Within TASK, C on O's site near the interface of amorphous SiO2 on amorphous InGaZnO4 (6.7 Å into the amorphous InGaZnO4 from interface 2) (remark: one site in one model; one charge is only metastable; the glass itself may hold the carrier; includes a wider rearrangement of the stack; an unsure charge correction; the same calculation in HSE06 missed its lab check) is found to have a transition level above valence band of amorphous InGaZnO4 (+5/+4) of -0.41 eV.